Calculated properties

## YScInN3 in Imm2
SCAN results
remark: doubtful
directional harmonic mean hole mass ⟨1/mh*⟩⁻¹: 0.625 mₑ

## SrLa in P-6m2
PET-OMat-S (machine-learned potential) results
bulk modulus: 17 GPa

## beta-WB
MS-B86bl results
mean density of states in a window of roughly ±0.2 eV centred on EF: 0.390 states/eV per atom
Fermi velocity averaged over the Fermi surface: 6.826 10⁵ m/s

## SrSnTe2 in Cm
LDA results
directional harmonic mean hole mass ⟨1/mh*⟩⁻¹: 0.220 mₑ

## Ba2Br5 in Ibam, (001) plane strained biaxially by -2.25%, remaining dimensions unchanged
optPBE-vdW results
mean density of states in a window of roughly ±0.4 eV centred on EF: 0.257 states/eV per atom
strain energy: 7.126 meV atom⁻¹
mean in-plane stress σ∥ (positive = tensile): -1.544 GPa

## CaMgSbCl in R-3m
vdW-DF3-opt1 results
average electron effective mass: 0.35 mₑ

## MoNbPd4 in Pmmm
PBEsol results
mean density of states in a window of roughly ±0.2 eV centred on EF: 0.636 states/eV per atom
modulus of rigidity (Hill average): 101.2 GPa
Hill-averaged Young's modulus: 265.6 GPa
isotropically averaged Drude plasma energy: 5.554 eV
product of resistivity and electron mean free path, averaged over directions: 8.697 10⁻¹⁶ Ω m²
ν (Hill average): 0.313

## Zr2Zn in I4/mmm
optB88-vdW results
mean density of states in a window of roughly ±0.2 eV centred on EF: 1.128 states/eV per atom
Fermi velocity averaged over the Fermi surface: 3.295 10⁵ m/s